1. cubic gallium(III) phosphide, vacancy–hydrogen defect pair (V<sub>P</sub>–H<sub>i</sub>), charge 0, C2v symmetry: DFT (r2SCAN) (remark: the cell may be too small; may depend on the cell's size and k-points) ⟨d(H–Ga)⟩ over 2 Ga neighbors of the defect H 1.837 Å, net μ<sub>spin</sub> 0 μ_B